Calculated properties

With transition-state theory on r2SCAN+rVV10 (no better than guessing on published processes), we obtain for the initial uptake of tricarbonyl(trimethylenemethane)ruthenium after the inhibitor bis(dimethylamino)dimethylsilane (100 Pa; a layer with a one-molecule gap in each cell wherever it stays) on bare ruthenium (0001) substrate compared with a beta-Si3N4 (0001) substrate exposing 6.0 OH and 6.0 NH sites per nm² (10 Pa precursor partial pressure) (remark: this method missed its lab check on sticking probabilities; first steps on ideal surfaces, not a film's selectivity; the limits are for a further step that takes 1 s or no time; the slab has a lower form; this approach missed its lab check on selectivity; uptake on Ru(0001) may be too high) a lower bound of log10 of the Ru(0001)-to-hydroxylated-Si3N4 uptake-rate ratio at 250 °C of 12.7, a lower bound of log10 of the Ru(0001)-to-hydroxylated-Si3N4 uptake-rate ratio at 350 °C of 11.4, a log₁₀ of uptake rate on Ru(0001) over hydroxylated Si3N4 (upper limit, 250 °C) of 14.3 and a log₁₀ of uptake rate on Ru(0001) over hydroxylated Si3N4 (upper limit, 350 °C) of 12.6. With LDA, we obtain for gadolinium-doped wurtzite Al0.67Sc0.33N (12.5% of cation sites) (zero external stress, random alloy modelled by one Al26Sc16Gd6N48 SQS) (remark: the same calculation in r2SCAN+rVV10 missed its lab check) a thickness-mode electromechanical coupling coefficient kt² of 25.8 %. With PBEsol on rescaled r2SCAN geometries, we obtain for a pair of substitutional silicon (replacing aluminum) and interstitial hydrogen atoms in aluminum (Al) (space group No. 225) (pair at 1.91 Å in a cell of 108 lattice sites, no bridging host atoms, 3 Al in the first shell of H) (remark: not checked against measurements; takes r2SCAN's k-mesh correction, which is too large for this functional) a pair binding energy (positive when binding is favorable) of -0.055 eV. With PBEsol + defect scattering theory, we obtain for off-center B on the Nb site in niobium disilicide (NbSi2) (space group No. 180) (remark: not checked against measurements) an average residual resistivity per at.% over crystal directions, dilute limit of 61.7 μΩ cm per at.%. With HSE06 on r2SCAN geometries, we obtain for an In atom (bonded to 5 O; to 6 O without the defect; 2.47 Å from the defect) at an O vacancy (charge +2; the missing O was bonded to 3 In and 1 Zn; nearest metals Zn at 2.1 Å, In at 2.5 Å, In at 2.8 Å, In at 2.9 Å and Zn at 3.2 Å) in amorphous oxide with a metal composition of In:Ga:Zn = 5:1:3 (remark: such values missed their lab check, which had only other elements; a learned potential made the glass; includes a lasting rearrangement of the glass) a nuclear quadrupole interaction constant C_Q(¹¹⁵In) of 227 MHz. With r2SCAN+rVV10, we obtain for Y2O3(111) (bixbyite phase, hydroxylated, 3.1 μ-OH/nm²) + 4.1 adsorbed HF/nm² (1.94 nm² surface cell) a modification-induced vacuum level shift, measured against the potential deep inside the slab of -0.15 eV. Calculations on the electron-impact fragmentation of SnI2 gas into the cation SnI⁺ and the atomic anion I⁻ with ωB97M-V//ωB97X-D3(BJ) (remark: not checked against measurements) yield a reaction threshold energy from thermochemistry at 0 K of 6.62 eV. Calculations on gaseous OtBu (name: tert-butoxyl radical) with ωB97X-D3(BJ) yield a Hirshfeld Nα − Nβ for the C atom bearing no H of 0.04 and an O Hirshfeld spin population of 0.83. With transition-state theory on ωB97M-V//r2SCAN+rVV10, we obtain for the reaction C4H12NSi* + H2 → C4H13NSi + H* at a full inhibitor layer of bis(dimethylamino)dimethylsilane (bound by SiMe2(NMe2)2 + H* → SiC4H12N* + C2H7N; 2.1 per nm²) on amorphous SiO2 with 4.1 OH per nm² (1.45 nm² cell, gas at 10 Pa) (remark: r2SCAN+rVV10 missed its lab check on layers' densities and losses; one patch of a glass that a learned potential made; the loss may only thin the layer; the slab has a lower form) a log10 of the site-normalised net rate (s⁻¹) at 150 °C, parallel reactions not considered of -29.5, a log10 of the site-normalised net rate (s⁻¹) at 250 °C, parallel reactions not considered of -23.3, a log10 of the site-normalised net rate (s⁻¹) at 350 °C, parallel reactions not considered of -19.1 and a log10 of the site-normalised net rate (s⁻¹) at 450 °C, parallel reactions not considered of -16.1. Calculations on cleavage of the PI–O bond in gas-phase POI with PBE0-D3(BJ)//ωB97X-D3(BJ) (remark: not checked against measurements) yield a bond dissociation energy (BDE) at 0 K of 6.05 eV. Calculations on the fcc Ir(111)/CsCl-type RhAl(110) interface (layers bottom-up, 15:8 surface cells, max. strain 1.6%, close-packed directions parallel) with PBEsol with spin–orbit coupling + Landauer transport (remark: the same calculation in r2SCAN missed its lab check on sharp joins of pure metals; an idealized interface) yield a Sharvin-corrected specific resistance of 2.35 fΩ m², a ⟨R⟩ for electrons impinging from the bottom Ir lead of 85.2 %, a R̄ (incident from the upper RhAl) of 38.9 % and a specific Landauer conductance (per unit area) of 0.2639 ×10¹⁵ S/m². Calculations on MoOCl4 adsorbed on amorphous Al2O3 with 7.2 OH per nm² (1.11 nm² cell) with transition-state theory on HSE06-D3(BJ)//r2SCAN+rVV10 (remark: not checked against measurements; includes a surface proton's move; one patch of a glass that a learned potential made; the slab has a lower form) yield an Arrhenius Ea for molecular desorption at 250 °C of 1.59 eV, a log10 k_des (k_des in s⁻¹) for desorption of the intact molecule at 150 °C of -1.3, a log10 k_des (k_des in s⁻¹) for desorption of the intact molecule at 250 °C of 2.4, a log10 k_des (k_des in s⁻¹) for desorption of the intact molecule at 350 °C of 4.8 and a log10 k_des (k_des in s⁻¹) for desorption of the intact molecule at 450 °C of 6.6. With RPBE//rev-vdW-DF2, we obtain for bond cleavage in adsorbed C2H5 yielding CH3CH* + H* on the Mo/Si termination of tetragonal MoSi2(110) an energy barrier for the surface reaction from the adsorbed initial state of 0.60 eV. Calculations on an isolated pair of neutral Pd atoms (lowest electronic state found, head-on collision, by centre-of-mass energy) with scalar-relativistic Hartree-Fock (remark: not checked against measurements) yield a minimum internuclear distance at a collision energy of 1000 eV of 0.699 Å and a minimum internuclear distance at a collision energy of 3000 eV of 0.502 Å. Calculations on the gas-phase dissociative electron attachment e⁻ + B(tBu)Cl2 → B(tBu)Cl⁻ + Cl with ωB97M-V//ωB97X-D3(BJ) (remark: not checked against measurements) yield a reaction threshold energy from thermochemistry at 0 K of 4.53 eV. With RPBE ΔSCF on r2SCAN+rVV10 geometries, we obtain for a surface Ni atom (bonded to H and 4 Si, and to Si of the adsorbate; 0.1 Å above the adsorbate-free surface's top heavy atom) beside reacted trisilylamine (split into H7NSi3 (on Ni and Si), H (on Si) and H (on Ni)) on clean (010) face of orthorhombic NiSi (Pnma, shortest axis b) (adsorbed at an areal density of 0.89/nm²) (remark: its lab check passed, but had no case like this; the thin slab distorts; the surface is metastable, as it has a lower form; other products may be lower) a Ni 2p3/2 binding energy shift relative to the substrate peak of -0.48 eV.